Computed values

We ran DFT-r2SCAN on C14 Co₂Mg and found that its bulk elastic modulus is 124 GPa.